Calculated properties

* amorphous SiO2 with 4.1×10¹⁴ OH/cm², tetrakis(tert-butoxo)hafnium adsorbed on a full inhibitor layer of butylphosphonic acid (bound by BuPO3H2 + OH* → PC4H10O3* + H2O; 3.4 per nm²), less one molecule per cell,, surface cell area 1.45 nm²: transition-state theory on optB88-vdW//r²SCAN+rVV10 (remark: not checked against measurements; one patch of a glass that a learned potential made; the slab has a lower form; with estimated vibrations) log10 of the rate constant for non-dissociative desorption in s⁻¹ at 150 °C 5.9, log10 of the rate constant for non-dissociative desorption in s⁻¹ at 250 °C 9.6, log10 of the rate constant for non-dissociative desorption in s⁻¹ at 350 °C 12.1